First-principles data

an O vacancy with added Se near the interface of amorphous Al2O3 on amorphous InGaZnO4, 0.2 Å into the amorphous InGaZnO4 from interface 1
functional: r2SCAN meta-GGA
remark: one site in one model; includes a wider rearrangement of the stack; not checked against measurements
selenium binding energy (positive when bound, relative to the free atom) for a charge-conserving reaction at q = +1: 2.05 eV